Computed values

slab of Pca2_1 Hf0.5Zr0.5O2(001) in contact on both sides with the Si face of short-circuited CoSi2(001) electrodes, 8 cation planes thick, ordered alloy, fluorite-type CoSi2 strained to fit the film, abrupt single-domain model, polarization counted from cubic fluorite, with 1 O added for each outermost cation at its top interface, polarized toward the top interface / PBEsol on r2SCAN+rVV10 geometries (remark: not checked against measurements; the electrode is strained by up to 5.1%; an electrode reconstructed; includes any change in the interface's reconstruction) / energy change from the stoichiometric interface (relative to O2 at 0 K, uncorrected): -4.26 eV per O added